Computed values

Within r2SCAN+rVV10, GeMoS$_2$Cl$_4$ in P312 is found to have a ΔE$_f$ of -1.07 eV per atom. Fe2Pd5 in C2/c was studied in r²SCAN, where its ΔE$_f$ equals -0.13 eV per atom. zircon-type lutetium orthovanadate was studied in r2SCAN+rVV10, where its ΔE$_f$ equals -3.29 eV per atom. Within r2SCAN+rVV10, Ba$_5$Ti$_4$O$_{11}$(O$_2$)$_2$ in C2/m is found to have a ΔE$_f$ of -3.13 eV per atom. Within r2SCAN+rVV10, BaSc$_4$Nb$_2$Te$_4$ in P4/mmm is found to have a ΔE$_f$ of -0.94 eV per atom. BaTaN2 in P4/nmm was studied in r2SCAN+rVV10, where its ΔE$_f$ equals -1.24 eV per atom. Eu$_3$Al$_2$Si$_3$O$_{12}$ in Ia$\bar{3}$d was studied in r²SCAN, where its ΔE$_f$ equals -3.18 eV per atom. Within r²SCAN, SrCaO(O$_2$) in P4/nmm is found to have a ΔE$_f$ of -2.50 eV per atom. OsC$_2$O$_2$IBr in Cc was studied in r2SCAN+rVV10, where its ΔE$_f$ equals -0.61 eV per atom. Within r²SCAN, TiBe$_2$C$_2$ in P$\bar{3}$m1 is found to have a ΔE$_f$ of -0.56 eV per atom. Within r²SCAN, FeNi$_2$Pd$_3$ in Cmmm is found to have a ΔE$_f$ of -0.07 eV per atom. Mo$_2$RuB$_2$ in P4/mbm was studied in r²SCAN, where its ΔE$_f$ equals -0.33 eV per atom. Within r2SCANh, Sr3Bi3O7 in P21/m is found to have a ΔE$_f$ of -2.08 eV per atom. Within r²SCAN, TiSiS in Pnma is found to have a ΔE$_f$ of -0.83 eV per atom. Within r2SCAN+U+rVV10, Tl$_{23}$Cu$_8$TcBr$_{48}$ in P$\bar{1}$ is found to have a ΔE$_f$ of -0.73 eV per atom. HfTi$_7$N$_8$ in Fm$\bar{3}$m was studied in r²SCAN, where its ΔE$_f$ equals -1.93 eV per atom.